DFT results

Compound  Space group  System  Theory  Remark  Result
Al3Zr (zirconium trialuminide)  Pm-3m  missing Al atom (VAl)  DFT-PBEsol  the same calculation in r2SCAN missed its lab check on diffusion in compounds  diffusion energy barrier 0.94 eV; activation energy for diffusion (formation + migration), stoichiometric crystal at 300 °C 1.64 eV
sinoite (disilicon dinitride oxide)  -  As interstitial migration, path: the lowest for long-range travel along one line, charge -1  DD-r2SCAN  not checked against measurements  diffusion energy barrier 0.74 eV
fluorite-type cobalt disilicide  Fm-3m  diffusion of Co-site In via Co vacancies, path: the lowest for long-range travel  DFT-PBEsol  not checked against measurements  diffusion energy barrier 3.04 eV; migration volume (positive if pressure raises the barrier) 5.1 Å³; rate of change of the diffusion barrier with equibiaxial tensile strain in the (001) plane, lowest value over orientations -101 meV/%; rate of change of the diffusion barrier with equibiaxial tensile strain in the (001) plane, highest value over orientations 25 meV/%; lowest (signed) strain coefficient of the migration energy among orientations, under uniaxial tension along [100] -61 meV/%; maximum strain derivative of the migration barrier over orientations, uniaxial stress along [100] (tensile strain positive) 17 meV/%
TiSi2 (titanium disilicide)  Fddd  Sn interstitial migration, c > b > a  RPBE on r2SCAN geometries  not checked against measurements  migration energy along [10-1] 1.56 eV; migration barrier in all three dimensions 1.81 eV; solution energy at the highest saddle point, relative to bulk Sn 5.16 eV; E_int − E_min, with E_int for the true interstitial and E_min for the lowest-energy form, on a host site 2.94 eV; migration barrier for purely interstitial diffusion, without occupying a host lattice site 2.12 eV
Ti (titanium)  P6_3/mmc  vacancy-mediated Si diffusion, substituting for Ti, as a complex with a vacant Ti site  PBEsol on r2SCAN geometries  not checked against measurements  migration energy in the (001) plane 1.12 eV; upper bound on the barrier to 3D long-range migration, Em 1.43 eV; energy of the highest solute–vacancy exchange transition state above the lowest-energy solute–vacancy pair 1.12 eV; impurity–vacancy binding energy (positive if attractive) 0.05 eV
CuAl2 (copper dialuminide)  I4/mcm  vacancy-mediated Pd diffusion, substituting for Al, as a complex with a vacant Al site  RPBE on r2SCAN geometries  not checked against measurements; activation energies built on it missed their lab check  migration energy along [001] 0.66 eV; upper bound on the barrier to 3D long-range migration, Em 0.72 eV; energy of the highest solute–vacancy exchange transition state above the lowest-energy solute–vacancy pair 0.72 eV
HfSi (hafnium monosilicide)  Pnma  native Hf interstitial (Hf_i)  RPBE  the same calculation in r2SCAN missed its lab check on diffusion in compounds; its lowest form is Hf on Si's site plus Si interstitial; a lower path may exist  migration barrier along the a axis 1.95 eV; sum of defect formation energy and migration barrier along a, stoichiometric crystal at 300 °C 9.32 eV; Em (∥ a) from the lowest metastable minimum on the path 0.39 eV; migration barrier along b 1.86 eV; activation energy Q for diffusion ∥ b, defect formation energy plus migration barrier, stoichiometric compound at 300 °C 9.23 eV; b-direction migration barrier Em (reference: lowest metastable intermediate on the path) 0.30 eV
diffusion of the Al vacancy in bulk Al3Sc  -  -  RPBE  the same calculation in r2SCAN missed its lab check  energy barrier for migration 0.91 eV